At the rev-vdW-DF2 level, Y2InGa3N6 (P31m) (remark: doubtful: it includes the strain energy of another functional's geometry) shows an excess enthalpy over a mechanical mixture of P3m1 InGaN₂ and P3m1 YGaN₂ of 0.577 meV per atom.